First-principles data

SmPtSi3 [I4mm], -0.5% biaxial strain in the (001) plane; DFT (PBE); atomic volume 17.9 Å³/atom
Ga2AlPAs2 [Cm], +2% biaxial strain parallel to (001); GFN1-xTB (tight binding); E(ε) − E(0) 5.704 meV atom⁻¹; ⟨σ_∥⟩ (tension positive) 1.978 GPa